Simulation summary

DFT-PBEsol run on MgO [Fm-3m], Zn at the Mg position (Zn_Mg), neutral finished: shortest Zn–O distance around Zn (×6) = 2.13 Å, k_stretch(Zn–O) for the 6 nearest O atoms = 1.4 eV/Å²
DFT-HSE06 run on monoclinic ZrO2, Zn at the Zr position (Zn_Zr), charge -2 finished: d_NN(Zn–O) = 2.00 Å, Zn–O stretching force constant for the nearest O atom = 4.0 eV/Å², distance between Zn and its 2nd closest neighboring O atom = 2.08 Å, k_stretch(Zn–O) for the 2nd closest O atom to Zn = 1.8 eV/Å², 3rd shortest Zn–O interatomic distance = 2.16 Å, spring constant for stretching between zinc and the 3rd closest oxygen atom = 0.0 eV/Å²